DFT results

r2SCAN gives a neutral vacancy on the Sb sublattice (VSb) in BaNi2SnSb (barium nickel tin antimonide) (space group P4/nmm) (simulation box of 30 atoms) an average outward breathing displacement of the defect's nearest neighbours of 0.580 Å and a greatest distance moved by any host atom of 0.655 Å.